DFT results

(100) In6PSb5 surface (space group C2), 13.6-Å-thick slab | DFT-r2SCAN | ionisation energy 4.80 eV
RhAsP (space group P21), (100) surface, 16.2 Å film | DFT-r2SCAN | ionisation energy 5.29 eV
InSbTe3 (space group Pnma), nanosheet, 2-layer | HSE06+D3(BJ) | ionisation energy 5.27 eV
K2AgCoH6 (space group P-3m1), (11-20) surface, 8.4 Å film | r2SCAN+rVV10 | ionisation energy 3.79 eV